Computed values

r2SCAN+rVV10 predicts that a free-standing (-111) film of 5 cation layers cut from monoclinic (P21/c) HfO2 (with 4 × (O replaced by 2 F) on each face per 44 Å² cell) (remark: not checked against measurements) has a change in ionisation energy from the bare film (from the bulk band edge, mean of both faces) of 2.39 eV.